Simulation summary

NbRu2 (space group P63/mmc), on the lattice of MoRu2 by r2SCAN => resistivity times mean free path, ρλ (along c) 8.741 10⁻¹⁶ Ω m²
rhombohedral Sr₂Au₃Ge (space group R-3m), ε_biax = +0.75% in the (0001) plane by HSE06 (remark: without LO-TO splitting) => highest zone-center phonon 141 cm-1
tetragonal Ta₃Pd₂ (space group I4/mmm), ε_biax = +2% in the (001) plane by LDA => volume 16 Å³/atom
tetragonal Y₄Pt₃Pd (space group P4/mmm) by LDA => formation energy -1.1 eV/atom
rhombohedral SrCaNCl (space group R3m) by PBEsol => transverse speed of sound in a polycrystal 3.141 km/s, elastic Debye temperature 380.1 K
Zn3Al (space group C2/m), +2% biaxial strain in the (010) plane, other dimensions held by HSE06 => lowest optical phonon at the zone centre (negative if imaginary) 68.90 cm⁻¹
orthorhombic PbSi₄C (space group Imm2), uniaxially strained by -3.6% along [010], zero transverse strain by optB88-vdW => density of states within about 0.2 eV of the Fermi level 0.272 states/eV per atom, uniaxial stress, positive in tension -5.986 GPa
rhombohedral La₂CoSi (space group R3m) by BEEF-vdW => volume 28 Å³/atom
rhombohedral CsZn₂BO₃Cl₂ (space group R32) by SevenNet-0 (machine-learned potential) => volume 24 Å³/atom
rhombohedral In₃GaSe₄ (space group R3m), uniaxial strain ε = -1.6% along [11-20] by MACE-MPA-0+D3(BJ) (machine-learned potential) => energy relative to the unstrained cell 1.418 meV/atom, uniaxial stress, positive in tension -0.998 GPa
monoclinic Sc₂GaAlN₄ (space group C2/m), under 2 GPa by MS0 => volume 10 Å³/atom
rhombohedral Pb₃Cd₂SeTe₄ (space group R-3m) by MACE-MPA-0 (machine-learned potential) => elastic constant C44 17.91 GPa, Poisson's ratio (Hill average) 0.334, longitudinal speed of sound in a polycrystal 2.899 km/s, transverse speed of sound in a polycrystal 1.448 km/s, elastic Debye temperature 153.1 K
tetragonal Ti₄Ag (space group I4/mmm) by EAM (force field) (remark: without LO-TO splitting) => highest zone-center phonon 270 cm-1
TiAgAl (space group P63/mmc) by PBEsol => density of states within about 0.2 eV of the Fermi level 0.936 states/eV per atom, shear modulus (Hill average) 59.73 GPa, Young's modulus (Hill average) 154.2 GPa, elastic constant C11 228.9 GPa, elastic constant C12 91.52 GPa, elastic constant C13 74.62 GPa
tetragonal Mo₂IrRh (space group P4/mmm), ε_biax = +1.6% in the (001) plane by MS2 => calculated band gap 0.0 eV
monoclinic NaZnSO₄F (space group C2/c) by PBEsol => lowest optical phonon at the zone centre (negative if imaginary) 10.18 cm⁻¹
rhombohedral Rb₃Al₂GaBi₃H₃ (space group R3) by HSE06 => formation energy -0.3 eV/atom
monoclinic Zn₂TeCl₂ (space group C2/m) by rVV10 (remark: doubtful: the cells may differ in a second way, such as a distortion that only some of them made, so their differences needn't come from the stated change) => highest zone-centre vibration of the computed cell 268.7 cm⁻¹
orthorhombic Sb₂GeO₅ (space group Cmc2₁) by SG4 => electron effective mass 0.56 m_e
trigonal Zr₃S₂Se₄ (space group P-3m1) by HSE06+D3(BJ) => calculated band gap 0.7 eV
TaNiSi (space group F-43m), at 5 GPa by WC => volume 14 Å³/atom
Cs2NaInH6 (space group Fm-3m), at 3 GPa by HSE06 => calculated band gap 2.4 eV
Cd5SSe3Te (space group R3m) by r2SCAN (remark: without LO-TO splitting) => highest zone-center phonon 275 cm-1
tetragonal W₃B₂ (space group P4/mbm) by MS1 => density of states within about 0.2 eV of the Fermi level 0.388 states/eV per atom
HfTi2Re (space group Immm) by r2SCAN => volume 18 Å³/atom
Ta6Ge2P (space group P-62m) by r2SCAN => volume 16 Å³/atom
trigonal Be₃Zn₃SeTe₅ (space group P3m1) by LDA => electron effective mass 0.16 m_e
hexagonal tungsten mononitride (space group P6₃/mmc) by TPSS => calculated band gap 0.0 eV
Mn2OSe (space group P3m1), at 1 GPa by LDA => volume 12 Å³/atom
tetragonal HfTiInAl (space group P4mm) by HSE06 => calculated band gap 0.0 eV
Cu2SiSe3 (space group Imm2), at 0.5 GPa by HSE06 (remark: doubtful) => calculated band gap 0.6 eV
Cd4HgSe2Te3 (space group Imm2) by Stillinger-Weber (force field) => volume 31 Å³/atom